DFT results

Task: estimate the RPBE result for As₂GaIn₂Sb [P3m1, No. 156].
Answer: density of states within about 0.4 eV of the Fermi level 0.074 states/eV per atom

Task: estimate the AM05 result for Ta2NbVSe16 [I422].
Answer: density of states within about 0.4 eV of the Fermi level 0.269 states/eV per atom, spin polarisation near the Fermi level 10.45 % and largest spin moment on one atom 0.477 μB

Task: estimate the DFT-PBE result for a Ga atom occupying a Pd lattice site (GaPd) in AuPdSn₂ [P3̄m1, No. 164] (1 in 9).
Answer: density of states within about 0.4 eV of the Fermi level 0.408 states/eV per atom

Task: estimate the DFT-PBEsol result for Ba₂CoHgO₄ [P4/mmm, No. 123].
Answer: density of states within about 0.4 eV of the Fermi level 0.364 states/eV per atom, spin polarisation near the Fermi level -51.27 % and largest spin moment on one atom 1.673 μB

Q: What does DFT (LDA) give for CoCu4 [C2/m]?
A: The density of states within about 0.4 eV of the Fermi level is 0.714 states/eV per atom, the spin polarisation near the Fermi level is -53.23 % and the largest spin moment on one atom is 1.411 μB.

Task: estimate the DFT (r2SCAN) result for TaNbW2S2O6 [Cm].
Answer: density of states within about 0.4 eV of the Fermi level 0.347 states/eV per atom

Q: What does DFT-PBE give for HfNbO₄ [P4̄m2, No. 115] (remark: doubtful)?
A: The density of states within about 0.4 eV of the Fermi level is 0.523 states/eV per atom.

Task: estimate the DFT (r2SCAN) result for a neutral H interstitial in WNb2 [P-3m1] (under +1% of biaxial strain in the (0001) plane ({111} on the underlying cubic axes), 27-atom cell).
Answer: density of states within about 0.4 eV of the Fermi level 0.824 states/eV per atom

Task: estimate the DFT-PBEsol result for Y3ScB8 [P6/mmm].
Answer: density of states within about 0.4 eV of the Fermi level 0.338 states/eV per atom and energy of mixing from ScB2 and YB2 in the P6/mmm structure 20.58 meV/atom

Q: What does DFT-PBE give for Au₅K [P6/mmm, No. 191]?
A: The density of states within about 0.4 eV of the Fermi level is 0.227 states/eV per atom.

Task: estimate the rev-vdW-DF2 result for MoSe₈Ta₃ [Cm, No. 8].
Answer: density of states within about 0.4 eV of the Fermi level 0.609 states/eV per atom

Task: estimate the WC result for an O atom occupying a N lattice site (ON) (site 4 of 4) in ordered Hf₁.₅Zr₁.₅N₂ [Cm, No. 8] (25% O).
Answer: density of states within about 0.4 eV of the Fermi level 0.454 states/eV per atom

Q: What does LAK give for a Sb atom occupying a Si lattice site (SbSi) (12-fold site) in C49 Si₂Ti (5% Sb)?
A: The density of states within about 0.4 eV of the Fermi level is 0.313 states/eV per atom.

Q: What does PW91 give for a neutral Ta interstitial in TaNbC [P3m1] (27-atom cell)?
A: The density of states within about 0.4 eV of the Fermi level is 0.405 states/eV per atom.

Q: What does r²SCAN+rVV10 give for a neutral Cd self-interstitial (Cdᵢ) in Cd₃Sc [P6₃/mmc, No. 194] (24-atom cell)?
A: The density of states within about 0.4 eV of the Fermi level is 0.481 states/eV per atom.

Task: estimate the DFT (r2SCAN) result for BaPb3 [R-3m].
Answer: density of states within about 0.4 eV of the Fermi level 0.437 states/eV per atom